The reaction Si-OH + HBr → Si-Br + H2O of one molecule with one Si-OH bond in amorphous SiO2 with one OH group to six Si (modelled as Si36O75H6) (at one 1.62 Å bond picked for a low product, with the attacked Si bonded to 4 O, and the leaving O to 1 H and 1 Si at an angle of 118° to the bond, in the product) was studied in r2SCAN+rVV10 (remark: the glass is a bond-switching model), where its r(Si_attacked–Br_molecule) equals 2.20 Å.